Crystal  Space group  Case  Theory  Remark  Result
GaAlTe3  R3c  -  PET-OMAD-S (machine-learned potential)  -  stiffness matrix element C44 8.29 GPa; Hill-averaged Poisson ratio 0.381; longitudinal sound velocity vl (polycrystalline) 3.569 km s⁻¹; polycrystalline transverse sound velocity 1.566 km s⁻¹; Debye characteristic temperature from elastic data 175.8 K
ScAl2N3  P3m1  at p = 8 GPa  HSE06  -  computed Eg^dir 4.295 eV
wurtz-stannite AgCd2GaSe4  -  -  BLYP  doubtful: it includes the strain energy of another functional's geometry  E_f -0.6 eV/atom
HgSnSe  Cmme  (001) biaxial strain, ε = -1%  r²SCAN+rVV10  -  cell length a 5.852 Å; b-axis length 5.947 Å; c-axis length 8.979 Å; D_calc 8.466 g cm⁻³; avg. NN distance rNN 2.823 Å; min. Hg–1NN distance 2.926 Å
RbMg4PAs2  P4/mmm  -  PBEsol  doubtful  mean high-frequency relative permittivity 7.546; directionally averaged lattice thermal conductivity κL at room temperature 1.865 W m⁻¹ K⁻¹; lattice thermal conductivity perpendicular to the c axis at room temperature 2.542 W m⁻¹ K⁻¹; c-axis phonon thermal conductivity κph at room temperature 0.512 W m⁻¹ K⁻¹; κl,avg (300 K, no isotope scattering) 1.909 W m⁻¹ K⁻¹; orientationally averaged refractive index in the long-wavelength limit 2.747
rock-salt TiC  Fm-3m  -1.5% uniaxial strain along [001]  PBEsol  -  electronic DOS in a window of about ±0.2 eV centered on the Fermi energy 0.147 states/eV per atom; unscreened plasma energy averaged over polarisation directions 3.616 eV; bare in-plane plasma frequency ωp,ab 3.623 eV; c-axis Drude plasma frequency 3.601 eV; bulk resistivity × MFP, directional mean 23.38 10⁻¹⁶ Ω m²; basal-plane ρλ 23.09 10⁻¹⁶ Ω m²
CsMgBiBr6  P312  -  SOGGA  -  E_f -1.4 eV/atom
Cd3Ir2Ag  P4/mmm  -  PBEsol  -  E_f 0.2 eV/atom